At the MACE-MPA-0+D3(BJ) (machine-learned potential) level, monoclinic Hf2Zr2Se7Te [Pm] (uniaxial ε_[100] = +1.5%, ε⊥ = 0) shows a strain energy Es of 1.803 meV/atom and a uniaxial stress (tension positive) of 1.511 GPa.
According to SevenNet-0 (machine-learned potential), tetragonal CuSbAs2 [I-42d] ((001)-plane biaxial strain: +3%, cell clamped out of plane) has a strain energy Es of 12.74 meV/atom and a direction-averaged in-plane stress σip (positive for tension) of 2.529 GPa.